IrPt$_3$Sn$_4$ (space group P2/m, No. 10); r²SCAN; spectral width of the hyperbolic regime 0.07 eV; mean interband ε″ (800–2500 nm) 17
BaAgAuIn (space group R3m, No. 160); r²SCAN; spectral width of the hyperbolic regime 0.00 eV; mean interband ε″ (800–2500 nm) 26
Y$_2$PtGa$_2$ (space group C2/m, No. 12); r²SCAN; spectral width of the hyperbolic regime 0.00 eV; mean interband ε″ (800–2500 nm) 34
SrCa2Zn4 (space group Immm); r²SCAN; spectral width of the hyperbolic regime 0.00 eV; mean interband ε″ (800–2500 nm) 28
ScHfZnGa (space group P4mm, No. 99); r²SCAN; spectral width of the hyperbolic regime 0.00 eV; mean interband ε″ (800–2500 nm) 29
Y$_2$MgPd$_2$ (space group P4/mbm, No. 127); r²SCAN; spectral width of the hyperbolic regime 0.00 eV; mean interband ε″ (800–2500 nm) 42
Ca$_2$Cu$_7$Al$_3$ (space group P2/m, No. 10); r²SCAN; spectral width of the hyperbolic regime 0.00 eV; mean interband ε″ (800–2500 nm) 36
SrY$_2$Ag$_3$ (space group P4/mmm, No. 123); r²SCAN; spectral width of the hyperbolic regime 0.00 eV; mean interband ε″ (800–2500 nm) 24